At the r2SCAN+rVV10 level, one Xe atom in hydrogenated amorphous silicon carbonitride (SiCN:H) with 21% H (modelled as Si46N32C26H28) (at one cell's bottleneck, in a ring of 10 Si, 6 C and 4 N atoms, centred 1.83 Å from the nearest atom of the undisturbed glass, closest contact Xe to H 2.49 Å) (remark: the glass is a bond-switching model) shows a jump length across the barrier of 5.1 Å, a Δr$_{max}$ of the glass atoms (initial to final state of the jump) of 0.4 Å, a migration energy E$_m$ for that individual jump from its shallower side, computed with coarser settings of 1.03 eV and a single-hop migration barrier from the deeper site (coarser settings) of 1.27 eV.
According to r2SCAN+rVV10, one He atom in silicon-rich hydrogenated amorphous silicon nitride (SiN:H) with 13% H (modelled as Si52N56H16) (at one cell's bottleneck, in a ring of 6 Si and 4 N atoms, centred 1.85 Å from the nearest atom of the undisturbed glass, closest contact He to N 2.12 Å) (remark: the glass is a bond-switching model) has a jump length across the barrier of 6.1 Å, a Δr$_{max}$ of the glass atoms (initial to final state of the jump) of 0.1 Å, a migration energy E$_m$ for that individual jump from its shallower side, computed with coarser settings of 0.60 eV and a single-hop migration barrier from the deeper site (coarser settings) of 0.80 eV.